Formula  Symmetry  System  Theory  Remark  Result
ordered Al2SnTe0.5S0.5  No. 82  -  mBJ  doubtful  conduction-band effective mass 0.18 mₑ
MgSe2  No. 166  +1.2% biaxial strain in the (0001) plane  r2SCAN  without LO-TO splitting  highest optical phonon frequency at Γ 284 cm-1
Ni3Au2Bi  No. 187  -  BEEF-vdW  -  lowest zone-center optical phonon frequency (negative if imaginary) 23.36 cm-1
BiSeBr  No. 186  +0.75% biaxial strain in the (0001) plane  r2SCAN+D3(BJ)+SOC  -  energy difference ΔE with respect to the unstrained lattice 0.693 meV/atom; avg. in-plane stress (+ = tension) 0.464 GPa